[r²SCAN] am-InGaZnO₄, Ga atom (bonded to 5 O; to 6 O without the defect; 2.45 Å from the defect) at an O vacancy holding one H (charge -1; as H on metal; the missing O was bonded to 1 In, 2 Ga and 1 Zn; nearest metals Zn at 1.8 Å, Ga at 2.2 Å, Ga at 2.4 Å, In at 2.5 Å and Ga at 2.9 Å) (remark: not checked against measurements; a learned potential made the glass; it may ionize in a larger cell; metals trap two of the electrons, and in HSE06 such forms are almost never as stable as charge +1; includes a lasting rearrangement of the glass; without the cell's charged background, about 0.2 eV higher per unit of positive charge; with the core hole its sign may differ): Ga 1s XPS binding energy shift (initial-state approximation) referenced to the mean of all Ga sites in the defect-free film = 0.07 eV, initial-state chemical shift of the Ga 1s XPS binding energy from the same atom's defect-free value = -0.11 eV